Ga₂GeSe [I-42d]; the study of doping limits (r²SCAN+rVV10, against HSE06's band edges); n-type doping limit below the conduction band minimum: 0.22 eV; EF − EV at the p-type doping limit: 0.13 eV; min(n-type doping limit below CBM, p-type doping limit above VBM): 0.13 eV